1. monoclinic bromine (Br) [C2/m, monoclinic]: r2SCAN+D3(BJ) (remark: doubtful) β (conventional cell) 116.2 °
2. monoclinic Co3Fe2Ni3 [Pm, monoclinic]: DFT (PBEsol) (remark: doubtful) β (conventional cell) 90.01 °
3. monoclinic TiSn2Se3Te3 [Cm, monoclinic]: r2SCAN+rVV10 (remark: doubtful: two programs disagree under rev-vdW-DF2) β (conventional cell) 104.5 °
4. monoclinic Ga2Fe2Ca2C [C2/m, monoclinic]: DFT (PBEsol) (remark: doubtful) β (conventional cell) 130.1 °